crystal & symmetry & system & method & remark & result & experiment \\
\hline
monoclinic ordered Ba$_{0.5}$Sr$_{0.5}$PbS$_2$ & P2/m & - & PBEsol & - & average volume per atom 27.5 A^3/atom & - \\
tetragonal AlFe$_3$Pt$_{12}$ & P4/mmm & ε$_{biax}$ = +0.75% in the (001) plane & HSE06 & - & net magnetization 0.42 μB per atom & - \\
zinc-blende AlAs & - & - & PBEsol & - & static relative permittivity 11.5 & static permittivity = 10.06 (300 K) \\
HfAg3 & P4/nmm & - & WC & - & density of states within about 0.2 eV of the Fermi energy 0.453 states/eV per atom & - \\
Co3Pt2 & P-3m1 & -0.75% biaxial strain in the (0001) plane & PBEsol & doubtful & density of states within about 0.2 eV of the Fermi energy 0.930 states/eV per atom; spin polarization near the Fermi level -36.45 %; max. atomic spin moment m$_s$ 1.859 Bohr magnetons; strain energy 2.525 meV/atom & - \\
L12 FePd$_3$ & - & -1.6% axial strain in the [110] direction & HSE06 & - & average volume per atom 14.4 A^3/atom & - \\
cubic AuF$_6$Zr & Fm$\bar{3}$m & - & PET-MAD-S 1.6 (machine-learned potential) & - & lowest Γ-point phonon frequency excluding acoustic modes (imaginary reported as negative) -58.31 cm-1 & - \\
Cu7Sb & Fm-3m & - & SevenNet-0 (machine-learned potential) & without LO-TO splitting & highest phonon wavenumber at q = 0 (without LO–TO splitting) 222 cm-1 & - \\
monoclinic Ca$_2$Fe$_2$N$_3$ & C2/m & -2.4% [010] uniaxial strain, lateral dimensions fixed & r2SCAN & - & mean nearest-neighbour (NN) spacing 1.997 Å; min. N–1NN distance 1.790 Å; distance from N to its farthest first-shell neighbor 1.924 Å & - \\
monoclinic Hf$_2$NbO$_8$Ti & Cm & +1.2% axial strain in the [001] direction & r2SCAN & - & average volume per atom 13.1 A^3/atom & - \\
tetragonal ordered AlP$_{0.75}$Sb$_{0.25}$ & P$\bar{4}$m2 & at the lattice parameters of Al$_4$As$_3$Sb & BEEF-vdW & doubtful & reciprocal of the direction-averaged inverse hole effective mass 0.375 mₑ & - \\
orthorhombic Si$_3$TiZr & Cmmm & - & PBEsol & - & ΔE$_f$ -0.43 eV per atom & - \\
GeSb$_2$Te$_4$ & - & 2D sheet, uniaxial strain ε$_{xx}$ = -2%, x ∥ shortest lattice vector & PBEsol & doubtful & E$_{vac}$ − E$_{VBM}$ 4.93 eV & - \\
trigonal Cs$_2$F$_6$Mn & P$\bar{3}$m1 & ε$_{biax}$ = +2% in the (0001) plane & mBEEF & - & max. atomic spin moment m$_s$ 2.780 Bohr magnetons; strain energy 3.025 meV/atom; mean biaxial stress (tension positive) 1.311 GPa & - \\
monoclinic Cr$_3$Ru$_7$ & C2/m & - & SevenNet-0 (machine-learned potential) & - & lowest Γ-point phonon frequency excluding acoustic modes (imaginary reported as negative) 51.72 cm-1 & - \\
monoclinic Ge$_2$In$_4$La$_3$ & C2/m & ε$_{biax}$ = +3% in the (001) plane & PET-OMAD-S (machine-learned potential) & - & strain energy 18.27 meV/atom; mean biaxial stress (tension positive) 3.413 GPa & - \\
monoclinic TaW$_5$ & C2/m & - & PBEsol & without LO-TO splitting & highest phonon wavenumber at q = 0 (without LO–TO splitting) 218 cm-1 & - \\
Sr2CoNbO6 & Fm-3m & - & RPA@r2SCAN & - & ΔE$_f$ -2.70 eV per atom & - \\
marcasite-type CoN$_2$ & - & - & r2SCAN & - & ρ 6.296 g/cm3; mean nearest-neighbour (NN) spacing 1.518 Å; unit-cell parameter a 3.751 Å; unit-cell parameter b 4.582 Å; c-axis lattice parameter 2.669 Å; average Co-site bond length (6 nearest neighbors) 1.953 Å & - \\
monoclinic Al$_4$CaCuPtSr & C2 & C2 ordered phase & PET-OMAD-S (machine-learned potential) & - & ΔE$_f$ -0.55 eV per atom & - \\
rhombohedral RhTi$_2$V$_3$ & R$\bar{3}$m & at the lattice parameters of Hf$_2$V$_3$Rh & SevenNet-0 (machine-learned potential) & - & arithmetic mean of the Voigt and Reuss shear moduli 21.89 GPa; VRH-averaged elastic modulus E 61.67 GPa; elastic stiffness c11 135.9 GPa; elastic stiffness c12 96.33 GPa; elastic stiffness c13 91.64 GPa; elastic stiffness c33 195.1 GPa & - \\
rhombohedral Al$_6$MoO$_{12}$ & R$\bar{3}$ & - & r2SCAN & - & ΔE$_f$ -2.96 eV per atom & - \\
orthorhombic C$_2$HfN$_5$Nb$_6$ & Imm2 & P = 16 GPa & HISS & - & density of states within about 0.4 eV of the Fermi energy 0.300 states/eV per atom & - \\
rhombohedral Sn$_5$Te$_6$ & R$\bar{3}$m & - & vdW-DF-cx & - & average volume per atom 31.9 A^3/atom & - \\